Computed values

Si at the Σ11 (113)[1-10] STGB in bcc W (substituting for W 2.2 Å from the boundary plane, one solute atom per 1.00 nm²) was studied in r2SCAN (remark: this method missed its lab check), where its energy change on moving the solute from a substitutional site in bulk W to the segregation site equals -0.77 eV.